At the HSE06 on r2SCAN geometries level, a Ga atom (bonded to 4 O; 3.59 Å from the defect) at interstitial H (charge -1; as H on metal; nearest metals Zn at 1.7 Å, In at 1.9 Å, Ga at 2.9 Å, In at 3.1 Å and Ga at 3.5 Å) in non-crystalline InGaZnO4 formed by cooling at 270 kelvin per picosecond (remark: such values missed their lab check; a learned potential made the glass; usually not the lowest form at this charge; includes a lasting rearrangement of the glass; the sign means little, as η is near 1) shows a ⁷¹Ga quadrupolar coupling constant C_Q of -13.3 MHz.